First-principles data

crystal; symmetry; case; theory; calculated band gap [eV]; experiment
RuGa3; P42/mnm; start: r²SCAN; GW (G0W0 from r2SCAN); 0.7; -
GaSe₂Tl; R3̄m; nonmagnetic calculation; DFT (PBE); 0.0; GaSe2Tl (monoclinic, C2/c): band gap 1.95 eV (indirect)
FLiO₃S; C2/m; -; HSE06 hybrid DFT; 8.2; -
BaCa₂P₂; I4/mmm; -; r2SCAN meta-GGA; 0.8; -